Calculated properties

At the r2SCAN+D3(BJ) level, a free-standing 2D crystal of indium monotelluride in #194 (1L nanosheet) shows an ionization potential of 5.67 eV.

At the r2SCAN level, a free-standing 2D crystal of 2H-tungsten ditelluride (1L nanosheet) shows an ionization potential of 4.81 eV.

At the rSCAN level, 2H-silicon carbide(10$\bar{1}$0) (H-terminated 10.7 Å slab) shows an ionization potential of 5.17 eV.

At the HSE06 level, β-silicon nitride(0001) in #176 (4.4 Å thin film) shows an ionization potential of 6.64 eV.

According to LDA, a neutral missing Te atom (site 1 of 4) in a sheet of MoTe$_{4}$Br (cell size N$_{atoms}$ = 36) has an ionization potential of 5.12 eV.

According to HSE03, a free-standing 2D crystal of 2H-molybdenum ditelluride in #194 (2-layer stack) has an ionization potential of 5.08 eV. Measurements on MoTe2 (P63/mmc) find an ionisation energy of 4.9 eV ((0001) face, photoemission).

According to HSE06@PBE, wurtzite gallium nitride(10$\bar{1}$0) (8.3 Å thin film) has an ionization potential of 6.54 eV. As measured, GaN (P63mc) has an ionisation energy of 7.5 eV (p-type; sum of electron affinity and band gap).

According to PBE, In$_{3}$PAsSb(010) in #44 (8.9 Å thin film) has an ionization potential of 4.70 eV.

According to HSE06, Se$_{2}$SiO$_{6}$(010) in #14 (6.5 Å thin film) has an ionization potential of 7.86 eV.

At the r2SCAN+rVV10 level, the (110) surface of HfSiO4 in I41/amd (11.6 Å film) shows an ionization potential of 8.29 eV.

According to r2SCAN+rVV10, Zn$_{2}$MgTe$_{3}$(11$\bar{2}$0) in #156 (8.9 Å thin film) has an ionization potential of 5.66 eV.

According to r2SCAN, the (11-20) surface of CdHgZn2S4 in P3m1 (9.8 Å film) has an ionization potential of 6.01 eV.

At the PBEsol level, the (001) surface of Ga2Al2GeO8 in C2/m (22.9 Å film) shows an ionization potential of 6.76 eV.

At the r2SCAN level, the (010) surface of TaVO5 in P21/m (7.4 Å film) shows an ionization potential of 6.93 eV.

According to LDA, Zn$_{2}$SSe(11$\bar{2}$0) in #156 (7.8 Å thin film) has an ionization potential of 6.21 eV.

According to SCAN, Al$_{3}$YN$_{4}$(100) in #12 (19.8 Å thin film) has an ionization potential of 3.74 eV.